Within r2SCAN, Mn$_2$P$_3$ (C2/m) (remark: metallic, and in good metals electrons carry most of the heat) is found to have a bulk/shear modulus ratio of 0.75, a speed of sound (longitudinal) of 6.47 km s⁻¹, a transverse wave speed c$_T$ of 4.48 km s⁻¹, a v$_m$ of 4.87 km s⁻¹, a Debye temperature (Θ$_D$) of 609 K and a minimal lattice thermal conductivity (k$_{min}$) of 1.5 W/m-K.
Within r2SCAN, VNi$_5$In (P4/mmm) (remark: metallic, and in good metals electrons carry most of the heat) is found to have a bulk/shear modulus ratio of 2.30, a speed of sound (longitudinal) of 5.51 km s⁻¹, a transverse wave speed c$_T$ of 2.89 km s⁻¹, a v$_m$ of 3.23 km s⁻¹, a Debye temperature (Θ$_D$) of 410 K and a minimal lattice thermal conductivity (k$_{min}$) of 1.1 W/m-K.
Within r2SCAN, Y$_2$SbO$_2$ (I4/mmm) (remark: metallic, and in good metals electrons carry most of the heat) is found to have a bulk/shear modulus ratio of 2.20, a speed of sound (longitudinal) of 4.78 km s⁻¹, a transverse wave speed c$_T$ of 2.54 km s⁻¹, a v$_m$ of 2.84 km s⁻¹, a Debye temperature (Θ$_D$) of 314 K and a minimal lattice thermal conductivity (k$_{min}$) of 0.75 W/m-K.
Ba2InWO6 (I4/mmm) was studied in r2SCAN+U, where its bulk/shear modulus ratio equals 1.99, its speed of sound (longitudinal) equals 5.80 km s⁻¹, its transverse wave speed c$_T$ equals 3.18 km s⁻¹, its v$_m$ equals 3.55 km s⁻¹, its Debye temperature (Θ$_D$) equals 436 K and its minimal lattice thermal conductivity (k$_{min}$) equals 1.2 W/m-K.
Within r2SCAN, ZnIr$_2$Se$_4$ (Fd$\bar{3}$m) is found to have a bulk/shear modulus ratio of 2.26, a speed of sound (longitudinal) of 4.27 km s⁻¹, a transverse wave speed c$_T$ of 2.25 km s⁻¹, a v$_m$ of 2.52 km s⁻¹, a Debye temperature (Θ$_D$) of 273 K and a minimal lattice thermal conductivity (k$_{min}$) of 0.65 W/m-K.
Within r2SCAN+U, double perovskite La$_2$NiTiO$_6$ is found to have a bulk/shear modulus ratio of 2.06, a speed of sound (longitudinal) of 6.50 km s⁻¹, a transverse wave speed c$_T$ of 3.53 km s⁻¹, a v$_m$ of 3.94 km s⁻¹, a Debye temperature (Θ$_D$) of 510 K and a minimal lattice thermal conductivity (k$_{min}$) of 1.4 W/m-K.
Within r2SCAN+U, Mg$_{14}$ZnNiO$_{16}$ (P4/mmm) is found to have a bulk/shear modulus ratio of 1.33, a speed of sound (longitudinal) of 9.24 km s⁻¹, a transverse wave speed c$_T$ of 5.66 km s⁻¹, a v$_m$ of 6.25 km s⁻¹, a Debye temperature (Θ$_D$) of 885 K and a minimal lattice thermal conductivity (k$_{min}$) of 2.6 W/m-K.
Mn$_2$ZnIn (P4/mmm) was studied in r2SCAN (remark: metallic, and in good metals electrons carry most of the heat), where its bulk/shear modulus ratio equals 1.73, its speed of sound (longitudinal) equals 4.37 km s⁻¹, its transverse wave speed c$_T$ equals 2.50 km s⁻¹, its v$_m$ equals 2.78 km s⁻¹, its Debye temperature (Θ$_D$) equals 325 K and its minimal lattice thermal conductivity (k$_{min}$) equals 0.81 W/m-K.